First-principles data

An O vacancy defect neighboring a N-for-O substitution (Vac_O–N_O) in ZrSiO4 (space group No. 141) (charge +3, atom: N with 1 O at 1.56 Å, 1 Si at 1.81 Å and 2 Zr at 2.25 to 2.38 Å, part of the defect) was studied in r²SCAN, where its QTAIM atomic charge of N in the ground state equals -1.11 e.
An N atom (bonded to N and O) of intact adsorbed N2O on bare β-Si3N4 (0001) surface (adsorption density 0.67 nm⁻²) was studied in r2SCAN on r2SCAN+rVV10 geometries (remark: the surface is metastable, as it has a lower form; less sure, as electrons probably drifted into a level that the hole pulls down), where its Bader charge on core-ionised N, counting the hole's positive charge equals -0.14 e and its screening electrons gained by the adsorbate with the core hole (Bader count, which overstates charge transfer) equals 0.73.
Within r2SCAN on r2SCAN+rVV10 geometries, a surface N atom (bonded to 2 H, and to O of the adsorbate; 1.2 Å above the adsorbate-free surface's top heavy atom) beside reacted atomic O (turned into H2NO (with NH2 from the slab, on Hf)) on aminated (001) surface of monoclinic HfO2 with 3.8 bridging NH2 and 3.8 bridging OH groups per nm² (adsorption density 0.95 nm⁻²) (remark: the surface is metastable, as it has a lower form; other products may be lower) is found to have a Q_Bader of N (ground state) of -0.60 e and a Bader charge on core-ionised N, counting the hole's positive charge of -0.76 e.
Within r2SCAN on r2SCAN+rVV10 geometries, an N atom (bonded to 2 C and Hf, and to Ta of the surface; N-C 1.47 to 1.48 Å, N-Hf 2.13 Å, N-surface Ta 2.37 Å) of intact adsorbed Hf(NEtMe)4 on bare, distorted (100) surface of cubic TaN (adsorption density 0.65 nm⁻²) (remark: the thin slab distorts; the surface is metastable, as it has a lower form) is found to have a Q_Bader of N (ground state) of -1.29 e.
An N atom (in C6H18N3Zr; bonded to 2 H and Zr; accepting an H bond from O) of the adsorbed product of the step O-Zr(NEtMe)3* + NH3 → O-Zr(NH2)(NEtMe)2* + HNEtMe (earlier: Zr(NEtMe)4 binds at O-H and loses NEtMe as HNEtMe) on α-cristobalite SiO2(101) surface with 4.9 single silanol groups per nm² (adsorption density 0.61 nm⁻²) was studied in r2SCAN on r2SCAN+rVV10 geometries (remark: the product may have lower forms), where its Q_Bader of N (ground state) equals -1.44 e, its Bader charge on core-ionised N, counting the hole's positive charge equals -1.30 e and its screening electrons gained by the adsorbate with the core hole (Bader count, which overstates charge transfer) equals 0.15.
An N atom (bonded to 2 C and Si; one of 3 alike) of intact adsorbed SiH(NMe2)3 on clean C54-TiSi2(001) (adsorption density 0.64 nm⁻²) was studied in r2SCAN on r2SCAN+rVV10 geometries (remark: the thin slab distorts; the surface is metastable, as it has a lower form), where its Q_Bader of N (ground state) equals -1.58 e and its difference between the highest and lowest initial-state N 1s shifts of like atoms equals 0.43 eV.
A Si-for-B substitution neighboring a C-for-B substitution (Si_B–C_B) in hexagonal BN (using measured cell parameters, net charge 0) was studied in r²SCAN, where its Bader charge of one N atom 0.8 Å from the defect center equals -1.85 e, its Bader charge of one N atom 1.9 Å from the defect center equals -1.82 e, its Bader charge of one N atom 2.0 Å from the defect center equals -2.26 e, its avg. Bader charge (2 B sites, 2.2 Å from defect center) equals 2.22 e, its Bader charge of one N atom 2.6 Å from the defect center equals -1.85 e and its Bader charge of one N atom 2.7 Å from the defect center equals -2.25 e.
An N atom (bonded to 2 C, and to Zn of the surface) of intact adsorbed pyridine on hydroxylated wz-ZnO(0001) (5.6 μ-OH nm⁻²) (adsorption density 0.92 nm⁻²) was studied in r2SCAN on r2SCAN+rVV10 geometries (remark: the slab has an unscreened polarization field; a bond of the surface opens; less sure, as electrons probably drifted into a level that the hole pulls down), where its Bader charge on core-ionised N, counting the hole's positive charge equals -1.23 e and its screening electrons gained by the adsorbate with the core hole (Bader count, which overstates charge transfer) equals 0.43.
Within r2SCAN on r2SCAN+rVV10 geometries, a surface N atom (bonded to 5 Ti, and to Ti of the adsorbate; level with the adsorbate-free surface's top heavy atom) beside the adsorbed product of the step TiCl3* → TiCl2* + Cl* (earlier: TiCl4 dissociates at its bond to Cl) on bare TiN(100) surface (adsorption density 0.86 nm⁻²) (remark: the product may have lower forms) is found to have a Q_Bader of N (ground state) of -1.83 e and a Bader charge on core-ionised N, counting the hole's positive charge of -1.52 e.
A Sn-for-Ga substitution neighboring a Ca-for-Ga substitution (Sn_Ga–Ca_Ga) in wurtzite GaN (space group No. 186) (q = 0) was studied in r²SCAN, where its Bader charge of one N atom 1.3 Å from the defect center equals -1.64 e, its Bader charge of one N atom 2.3 Å from the defect center equals -1.68 e, its avg. Bader charge (2 N sites, 2.6 Å from defect center) equals -1.60 e, its Bader charge of one N atom 3.3 Å from the defect center equals -1.67 e, its Bader charge of one N atom 3.4 Å from the defect center equals -1.67 e and its Bader charge of one N atom 3.6 Å from the defect center equals -1.61 e.
Within r²SCAN, an N atom (bonded to 6 Ti at 2.11 to 2.13 Å; 4.2 Å into the electrode from the electrode's outer plane) in a stack of non-crystalline Ta2O5 confined between the (001) faces of two TiN electrodes (remark: one small model of the interface) is found to have a topological (Bader) charge of N in the ground state of -1.83 e.
Within r²SCAN, an added nitrogen atom in amorphous Ru70Ta30 (in one cell, at the highest saddle of the easiest endless path, with nearby atoms Ru 1.99, Ru 2.07, Ru 2.07, Ta 2.09, Ta 2.09, Ta 2.66 Å away) (remark: a learned potential made the glass) is found to have a q_Bader(N) of -1.36 e, a N partial volume (approx.) of 5.2 Å3 and a largest displacement magnitude among host atoms (on Ta) of 0.40 Å.
Within r²SCAN, the bound N–vacancy pair, with the vacancy on the Si site, in CoSi (cobalt silicide) (space group No. 198) (N coordinated by 3 Co) is found to have a N Bader charge of -0.86 e and a nitrogen atomic volume V from Bader partitioning of 9.1 Å3.
Within r2SCAN on r2SCAN+rVV10 geometries, an N atom (in C2H8N, which has no bond to the surface; bonded to 2 H and 2 C; donating 2 H bonds to O) of reacted HNMe2 (turned into C2H8N (with H from the slab, with no bond to the surface)) on hydroxylated α-Al2O3(0001) surface with 5.1 terminal and 5.1 bridging OH groups per nm² (adsorption density 0.73 nm⁻²) (remark: other products may be lower) is found to have a Q_Bader of N (ground state) of -1.22 e, a Bader charge on core-ionised N, counting the hole's positive charge of -1.23 e and a screening electrons gained by the adsorbate with the core hole (Bader count, which overstates charge transfer) of 0.15.
Within r2SCAN on r2SCAN+rVV10 geometries, an N atom (in C2H6N; bonded to 2 C, and to Si and Ni of the surface) of reacted Ta(NMe2)5 (split into C8H24N4Ta (on Ni and Si) and C2H6N (on Ni and Si)) on bare NiSi(010), in the setting Pnma, whose b is the shortest axis (coverage 0.44 per nm²) (remark: the thin slab distorts; the surface is metastable, as it has a lower form; other products may be lower) is found to have a Q_Bader of N (ground state) of -1.46 e, a Bader charge on core-ionised N, counting the hole's positive charge of -1.31 e and a screening electrons gained by the adsorbate with the core hole (Bader count, which overstates charge transfer) of 0.50.
Sc on Al's site next to interstitial H in wurtzite AlN (space group P63mc) (charge -1) was studied in r²SCAN, where its avg. Bader charge (3 N sites, 2.0 Å from defect center) equals -2.26 e, its avg. Bader charge (2 Al sites, 2.3 Å from defect center) equals 2.41 e, its avg. Bader charge (2 Al sites, 2.7 Å from defect center) equals 2.40 e, its avg. Bader charge (3 N sites, 2.9 Å from defect center) equals -2.38 e, its Bader charge of one N atom 3.0 Å from the defect center equals -2.30 e and its Bader charge of one Al atom 3.2 Å from the defect center equals 2.40 e.
Within r2SCAN on r2SCAN+rVV10 geometries, an N atom (bonded to 2 C and Zr) of intact adsorbed ZrCp(NMe2)3 on ZrO2(-111) (monoclinic, hydroxylated, bridging OH at 4.5 nm⁻²) (adsorption density 0.75 nm⁻²) (remark: partly dissociated, with a bond stretched by over 18%; a bond of the surface opens) is found to have a Q_Bader of N (ground state) of -1.26 e, a Bader charge on core-ionised N, counting the hole's positive charge of -1.20 e and a screening electrons gained by the adsorbate with the core hole (Bader count, which overstates charge transfer) of 0.20.
Within r2SCAN on r2SCAN+rVV10 geometries, an N atom (in C2H6N; bonded to 2 C, and to Ir of the surface) of the adsorbed product of the step Ta(NMe2)5 → Ta(NMe2)4* + NMe2* on adsorbate-free Ir(111) (adsorption density 0.98 nm⁻²) (remark: the product may have lower forms) is found to have a Q_Bader of N (ground state) of -1.07 e, a Bader charge on core-ionised N, counting the hole's positive charge of -1.12 e and a screening electrons gained by the adsorbate with the core hole (Bader count, which overstates charge transfer) of 0.81.
Within r2SCAN on r2SCAN+rVV10 geometries, an N atom (in C6H18HfN3; bonded to 2 C and Hf) of the adsorbed product of the step Hf(NMe2)4 → Hf(NMe2)3* + NMe2* on adsorbate-free Ta(110) (adsorption density 0.81 nm⁻²) (remark: the product may have lower forms; the hole is probably overscreened in this small cell; a charge-transfer final state, so the main line may lie higher) is found to have a Bader charge on core-ionised N, counting the hole's positive charge of -1.20 e and a screening electrons gained by the adsorbate with the core hole (Bader count, which overstates charge transfer) of 0.82.
Within r²SCAN, S on C's site next to interstitial N in 4H-SiC (space group P63mc) (4H polytype, charge -1, on the C site with 4 Si at 1.88 to 1.90 Å, atom: N with 4 Si at 1.76 to 1.82 Å, part of the defect) is found to have a QTAIM atomic charge of N in the ground state of -2.33 e.
A surface N atom (bonded to 2 H and 2 Si; donating an H bond to N, donating an H bond to O, donating an H bond to S; 2.1 Å below the adsorbate-free surface's top heavy atom) beside reacted MeSO3H (split into CH3O3S (with no bond to the surface) and H (on N)) on non-crystalline Si2N2O with 1.7 NH2, 3.4 OH and 3.4 NH terminations per nm² (adsorption density 0.85 nm⁻²) was studied in r2SCAN on r2SCAN+rVV10 geometries (remark: one small patch, and a learned potential made the glass; the surface is metastable, as it has a lower form; other products may be lower), where its Q_Bader of N (ground state) equals -1.88 e and its Bader charge on core-ionised N, counting the hole's positive charge equals -1.60 e.
Within r²SCAN, N interstitial migration in TaSi2 (tantalum silicide) (space group No. 180) (at the highest-energy saddle point for 3D diffusion, N coordinated by 3 Si and 1 Ta) is found to have a N Bader charge of -2.18 e and a nitrogen atomic volume V from Bader partitioning of 11.2 Å3.
Within r2SCAN on r2SCAN+rVV10 geometries, an N atom (bonded to 2 C, and to Pd of the surface) of intact adsorbed pyridine on adsorbate-free Pd(111) (adsorption density 0.95 nm⁻²) is found to have a Q_Bader of N (ground state) of -1.17 e, a Bader charge on core-ionised N, counting the hole's positive charge of -1.18 e and a screening electrons gained by the adsorbate with the core hole (Bader count, which overstates charge transfer) of 0.82.
Within r2SCAN on r2SCAN+rVV10 geometries, an N atom (in C4H14N2OZr; bonded to 2 C and Zr; accepting an H bond from O) of the adsorbed product of the step O-Zr(NMe2)3* + H2O → O-Zr(NMe2)2(OH)* + HNMe2 (earlier: Zr(NMe2)4 binds at O-H and loses NMe2 as HNMe2) on amorphous Ta2O5 surface at a coverage of 4.7 OH per nm² (adsorption density 0.79 nm⁻²) (remark: one small patch, and a learned potential made the glass; the surface is metastable, as it has a lower form; one NMe2 had taken a further hydrogen beforehand, which the equation doesn't show; the product may have lower forms) is found to have a Q_Bader of N (ground state) of -1.31 e, a Bader charge on core-ionised N, counting the hole's positive charge of -1.22 e and a screening electrons gained by the adsorbate with the core hole (Bader count, which overstates charge transfer) of 0.20.